Simulation summary

Experimentally, TaSe2 (phase not stated) has a bulk modulus of 44 GPa. Within r2SCAN+rVV10, TaSe2 (tantalum selenide) (P-3) is found to have a bulk elastic modulus of 42 GPa. Hf2AsN2 (P-3m1) was studied in r²SCAN, where its bulk elastic modulus equals 154 GPa. Within r²SCAN, AlSiAs (P3m1) is found to have a bulk elastic modulus of 81 GPa. NaAg3Bi3AuCr16O56 (I4) was studied in r²SCAN, where its bulk elastic modulus equals 34 GPa. Within r2SCAN+U, Ba4CaLaFe6O16 (Pmmm) is found to have a bulk elastic modulus of 139 GPa. IrAuSn2 (P-3m1) was studied in r2SCAN+rVV10, where its bulk elastic modulus equals 130 GPa. W3MoC4 (P63/mmc) was studied in r²SCAN, where its bulk elastic modulus equals 387 GPa. Within r²SCAN, Ni5Cu2Zn6 (I-43m) is found to have a bulk elastic modulus of 151 GPa.